Calculated properties

SnSe [No. 63]
functional: the study of doping limits (r2SCAN+rVV10, against HSE06's band edges)
n-type dopability limit below the conduction-band minimum (CBM): 0.12 eV

Nb2O5 [No. 55]
functional: G0W0@r2SCAN
calculated G₀W₀ gap: 2.96 eV
measured: Nb2O5 (phase not stated): band gap 3.49 eV

Zr4Si5Se [No. 63], (0 1 0) surface plane
functional: r2SCAN meta-GGA
work function φ: 4.92 eV

Pt6CuGa [No. 225], (2 1 1) surface plane
functional: r2SCAN meta-GGA
γ_surf: 1.77 J/m²

Sc4Zr3O12 [No. 2]
functional: r2SCAN meta-GGA
B0: 193 GPa

SrMn15S16 [R-3m]
functional: HSE06 hybrid DFT
magnetization M: 0.16 Bohr magnetons per atom

ZnGaAsTe [No. 31]
functional: r2SCAN+rVV10
magnetization M: 0.00 Bohr magnetons per atom

PtMoO4 [No. 14]
functional: r2SCAN+U
mass density: 6.02 g/cm3

Fe4SiAs2 [No. 140]
functional: r2SCAN meta-GGA
magnetization M: 1.28 Bohr magnetons per atom

NiZn6Al6Ge4P12 [I-43m]
functional: r2SCAN meta-GGA
heat of formation: -0.26 eV per atom

LiAgZn4Al2O8 [No. 7]
functional: r2SCAN meta-GGA
elastic shear modulus: 43 GPa
elastic modulus: 116 GPa

ZnBe3Se4 [No. 5]
functional: a search for surface states (r2SCAN+rVV10)
remark: may differ on a face or cut of like energy
calculated extent of unoccupied surface states into the band gap: 0.25 eV
calculated intrusion of filled surface bands into the bulk gap: 0.00 eV
calculated total in-gap energy width of surface states: 0.25 eV

rhodonite (MnSiO3)
functional: r2SCAN+U
B0: 102 GPa
measured: MnSiO3 (clinopyroxene P21/c): bulk modulus 102 GPa

La3Sb3N [No. 12]
functional: r2SCAN+rVV10
heat of formation: -1.32 eV per atom

Sc3SiTe2 [No. 12]
functional: r2SCAN meta-GGA
heat of formation: -1.20 eV per atom

Cs2GaAlSe3S [C2/c]
functional: r2SCAN meta-GGA
cell volume per atom: 31.2 A^3/atom

GeWO4 [No. 14]
functional: r2SCAN meta-GGA
mass density: 6.55 g/cm3
formation energy ΔEcp relative to the most competing phases: 99 meV atom⁻¹
cohesion energy: 5.78 eV per atom

half-Heusler HfPtSn
functional: r2SCAN meta-GGA
elastic shear modulus: 73 GPa
elastic modulus: 190 GPa

K2Cu2ThS4 [No. 12], neutral S-site vacancy, S-rich growth conditions
functional: r2SCAN meta-GGA
formation enthalpy: 3.82 eV

Ga7RhO12 [No. 2]
functional: HSE06 hybrid DFT
magnetization M: 0.00 Bohr magnetons per atom

InNHBr [No. 31], (0 1 0) surface plane
functional: r2SCAN+rVV10
semilocal IP: 6.77 eV
EA (semi-local DFT): 4.78 eV

Cu6MgO8 [No. 225]
functional: r2SCAN meta-GGA
elastic shear modulus: 40 GPa
elastic modulus: 109 GPa

Zr2Ge2SbTe [P4/nmm]
functional: r2SCAN+rVV10, with faces that a learned potential relaxed and DFT didn't
energy of formation of a 5 nm nanocrystal based on surface slabs optimised with an ML potential instead of DFT: -0.632 eV per atom

MgPt8 [No. 139], neutral Pt-site vacancy
functional: r2SCAN meta-GGA
net magnetic moment of the vacancy supercell relative to the pristine supercell: 0.00 μB